DFT results

Zn₂SnGeP₄ in I4̄, temperature: 300, grain: 2 / HSE06 / κ_L along the highest-κ_L direction (BTE, HSE06, 300 K) 33.01 W m-1 K-1 / mean lattice contribution to the thermal conductivity at room temperature with all elements monoisotopic (Boltzmann equation, HSE06) 35.76 W m-1 K-1 / proportion of heat-carrying phonon scattering due to 4-phonon interactions at room temperature (Peierls-Boltzmann equation, HSE06 hybrid functional) 9.4 % / phonon mean free path at which the normalized cumulative κ_L reaches 0.5 (BTE with HSE06, T = 300 K) 463.2 nm / a-axis lattice thermal conductivity at room temperature (BTE, HSE06) 33.00 W m-1 K-1 / κ_L along b at room temperature (BTE, HSE06) 33.00 W m-1 K-1
HfZrNiP in P21/m / r²SCAN / volume per atom 16.4 Å³ per atom